We ran DFT (PBE) on a (111)-oriented surface of Ni (Fm-3m) (slab thickness = 12.2 Å) and found that its average nearest-neighbor distance ⟨dNN⟩ is 2.471 Å, its extent of the slab's atomic coordinates along the surface normal is 10.09 Å and its closest atom–atom distance is 2.464 Å.